Calculated properties

formula & symmetry & system & method & remark & result \\
\hline
Mg3NP & P21/m & - & r2SCAN & - & calculated direct gap Eg^dir 2.03 eV \\
dicalcium iron hexahydride & Fm-3m & - & r2SCAN & - & energy above hull (E_hull) 0.0 meV/atom; cohesion energy 3.14 eV/atom; ρ 2.77 g/cc \\
AgScTe2 & P-3m1 & - & r2SCAN+rVV10 & - & Pugh's ratio B/G 2.63; longitudinal elastic wave velocity (vl) 3.72 km/s; shear wave velocity 1.87 km/s; mean sound speed 2.10 km/s; TD 211 K; minimum lattice thermal conductivity 0.47 W/m·K \\
Ag2O3Sr & Pmmn & - & r2SCAN & metallic, and in good metals electrons carry most of the heat & Pugh's ratio B/G 2.41; longitudinal elastic wave velocity (vl) 3.73 km/s; shear wave velocity 1.93 km/s; mean sound speed 2.16 km/s; TD 259 K; minimum lattice thermal conductivity 0.68 W/m·K \\
CuRuY2 & Fm-3m & 99Ru Mössbauer resonance & r2SCAN & - & Ru Mössbauer shift δ (w.r.t. Ru metal) 0.12 mm/s; Ru quadrupole interaction eQV_zz 0.00 mm/s \\
Au2BaSiTe4 & I-42m & - & r2SCAN+rVV10 & - & product of resistivity and electron mean free path along the least favourable axis 299 ×10⁻¹⁶ Ω m² \\
F4Na2Sn & C2/c & - & r2SCAN & - & electron DOS mass mde 1.1 m_0; effective density of states at the conduction band edge at 300 K 2.9e+19 cm^-3; ΔE to next CB 0.37 eV; hole mass 6.3 m_0; mh* (DOS) 14 m_0; effective valence band density of states (300 K) 1.4e+21 cm^-3 \\
GeMg4S6 & Cc & - & r2SCAN & - & effective electron mass at 17° to the a* axis 0.34 m_0; me* at 17° from c 0.36 m_0; electron effective mass along the b axis 0.37 m_0 \\